First-principles data

| Formula | Space group | Case | Theory | Re(ñ) of the film at 443 nm | Film extinction coefficient at 443 nm |
|---|---|---|---|---|---|
| Nb7V2O10 | P4/mmm | gap: HSE06, wavelength: 443, period: 100, width: 30, height: 150 | r²SCAN+U, with independent particles | 2.40 | 1.93 |